Hf2PdNi3Al2 (P3m1), (11-20) surface, 6.1 Å film; r²SCAN; WF: 4.4 eV
Ti2Se (C2/m), (100) facet, slab thickness = 20.6 Å; HSE06; WF: 4.2 eV
CsKPt2O4 (Amm2), (010) surface, 12.7 Å film; r²SCAN; WF: 3.6 eV
Ir2PdGa3 (P4/mmm), (110) surface, 4.1 Å film; r²SCAN+D3(BJ)+SOC; WF: 5.0 eV
Sc2NiIn2Sn4 (Cmmm), (100) surface, 8.5 Å film; SG4; WF: 4.1 eV
Y4SiGeS2 (I-4m2), (100) facet, slab thickness = 14.1 Å; HSE03; WF: 3.8 eV
Ti3TaIn2C2 (P3m1), (11-20) facet, slab thickness = 4.7 Å; vdW-DF3-opt1; WF: 4.0 eV
NbMoSi (P-62m), (10-10) surface, 6.0 Å film; r²SCAN+SOC; WF: 4.4 eV
WMo (P4/nmm), (100) facet, slab thickness = 4.4 Å; HSE12s; WF: 4.6 eV
MgYPdAu, film, in (110) orientation,, thickness ≈ 12 Å, Cu substituted for the outermost Au; vdW-DF3-opt2; WF: 3.5 eV
Ta2Nb5 (I4/mmm), (110) facet, slab thickness = 11.6 Å; HSE06; WF: 4.8 eV
Sr2Pd, film, in (001) orientation,, thickness ≈ 10 Å, La substituted for the outermost Sr; SOGGA; WF: 2.4 eV
Ti4IrCu (P4/mmm), (110) facet, slab thickness = 8.5 Å; MGGAC; WF: 4.2 eV
Ti2InN (R3m), (11-20) surface, 7.6 Å film; PBEsol; WF: 3.5 eV
Sc6O5 (C2/m), (010) facet, slab thickness = 14.1 Å; r²SCAN; WF: 2.9 eV
AuAg3 (Cmcm), (001) facet, slab thickness = 9.4 Å; r²SCAN; WF: 4.5 eV
Ag2Al (C2/c), (001) facet, slab thickness = 6.9 Å; MGGAC; WF: 4.8 eV
CrRh2 (Cmcm), (010) facet, slab thickness = 13.7 Å; HSE12s (remark: doubtful: the cells may be in different spin or electronic states, so their differences needn't come from the stated change); WF: 4.6 eV
CaSn2 (R-3m), (11-20) facet, slab thickness = 8.8 Å; PBEsol; WF: 3.8 eV
SrPtIn (Pnma), (010) facet, slab thickness = 6.8 Å; TM; WF: 3.1 eV
CuAl8 (I4/mmm), (100) surface, 8.4 Å film; HISS; WF: 3.8 eV
ScNbGe (I4/mmm), (001) facet, slab thickness = 7.4 Å; r²SCAN+SOC; WF: 2.9 eV
TaWMo2 (Imm2), (010) facet, slab thickness = 6.7 Å; HISS; WF: 4.8 eV
IrIn (C2/m), (010) surface, 8.9 Å film; HSE06; WF: 4.6 eV
NbIr (Pmma), (001) surface, 14.5 Å film; HSE06; WF: 4.4 eV
Sr2PdGa10 (I4/mmm), (101) facet, slab thickness = 4.3 Å; r²SCAN; WF: 3.9 eV
TaW2 (C2/m), (100) surface, 9.6 Å film; PBEsol; WF: 4.2 eV
Rh5Pt (P4/mmm), (110) facet, slab thickness = 7.6 Å; PBEsol; WF: 5.3 eV
YNi2Zn (Pmma), (001) surface, 13.0 Å film; SG4; WF: 3.4 eV
SrCu3, film, in (11-20) orientation,, with a thickness of about 10 Å; HSE06; WF: 3.2 eV
HfNb2Sb (Cmcm), (001) facet, slab thickness = 3.6 Å; HISS; WF: 3.5 eV
Ti2TaNb8 (C2/m), (100) surface, 11.6 Å film; HISS; WF: 3.5 eV